Calculated properties

[r2SCAN] Hf18Ti9C27O (No. 12), no spin: density = 10.31 g/cm³, cohesive energy = 7.67 eV per atom, Fermi-level density of states = 0.179 per eV per atom
[r2SCAN] half-Heusler MnNiAs: density = 7.10 g/cm³, decomposition energy ΔE_d (compound minus competing phases) = -11 meV/atom, cohesive energy = 4.00 eV per atom, Fermi-level density of states = 0.29 per eV per atom
[r2SCAN] CaCdW2O8 (No. 82): density = 7.05 g/cm³, decomposition energy ΔE_d (compound minus competing phases) = 15 meV/atom, cohesive energy = 5.95 eV per atom
[r²SCAN+rVV10] Cd8Zn23CrTe32 (No. 111): density = 5.71 g/cm³, decomposition energy ΔE_d (compound minus competing phases) = 24 meV/atom, cohesive energy = 2.58 eV per atom